First-principles data

crystal & system & method & remark & result \\
\hline
Si$_2$H$_6$* → SiH$_3$SiH$_2$* + H* on Mo(110) precovered with 10.7 O/nm² & 1.12 nm² cell & harmonic transition-state theory on optB88-vdW//rev-vdW-DF2 & the same calculation in rev-vdW-DF2 missed its lab check on clean surfaces' barriers; the layer has a lower arrangement that the search missed; the barrier may be too low, as DFT didn't follow the whole path; any barrier to entering the layer is left out & decadic logarithm of the reactive sticking coefficient at 300 °C in the absence of blocking by the layer -0.1 \\
reaction Ru(Me-amd)2(CO)2* → Ru(Me-amd)2(CO)* + CO* on Ru(0001) precovered with 12.6 Si per nm² & 1.59 nm² cell, Me-amd: N,N'-dimethylacetamidinate & harmonic transition-state theory on r²SCAN+rVV10//rev-vdW-DF2 & the same calculation in rev-vdW-DF2 missed its lab check on clean surfaces' barriers; the layer has a lower arrangement that the search missed; the surface itself rearranges; the layer rearranges into a lower form than its reference; the search may have missed a lower arrangement of the layer; DFT didn't follow the whole path; may be too fast, as any rise to the separated fragments isn't counted & reactive sticking coefficient at 300 °C (log10) -2.9 \\